First-principles data

Within LDA, Cu3PS4 [Pmn21] (-0.5% biaxial strain in the (010) plane) is found to have a strain energy E_s of 0.426 meV per atom and a direction-averaged in-plane stress σ_ip (positive for tension) of -0.837 GPa.

K2HgSiSe4 [I-42m] (-2.4% strain applied along the [001] axis) was studied in vdW-DF2, where its strain energy E_s equals 3.219 meV per atom and its axial stress under uniaxial loading (tensile positive) equals -1.401 GPa.

Within PET-OMAD-S+D3(BJ) (machine-learned potential), BiN2F5 [Immm] (sheared by +3.6% between the [010] and [100] axes) is found to have a strain energy E_s of 0.261 meV per atom and a shear stress τ of 0.146 GPa.

wurtzite AlN [P63mc] (+2.25% shear strain between [0001] and [11-20]) was studied in PBEsol, where its strain energy E_s equals 1.843 meV per atom and its shear stress τ equals 2.509 GPa.

ordered Zn0.25Mg0.75S0.75Se0.25 [R3m] (+1.5% biaxial strain in (11-20), no Poisson relaxation) was studied in r²SCAN, where its strain energy E_s equals 4.366 meV per atom and its direction-averaged in-plane stress σ_ip (positive for tension) equals 1.992 GPa.

Within r²SCAN, In2AlP2As [I-4m2] (+1.6% biaxial strain in the (001) plane) is found to have a strain energy E_s of 3.857 meV per atom and a direction-averaged in-plane stress σ_ip (positive for tension) of 1.552 GPa.

α-vanadia (+0.5% equibiaxial strain in (001)) was studied in PBEsol, where its strain energy E_s equals 0.489 meV per atom and its direction-averaged in-plane stress σ_ip (positive for tension) equals 1.273 GPa.

ordered HgS0.2Se0.2Te0.6 [R3m] (+1% strain applied along the [0001] axis) was studied in Stillinger-Weber (force field), where its strain energy E_s equals 0.504 meV per atom and its axial stress under uniaxial loading (tensile positive) equals 0.529 GPa.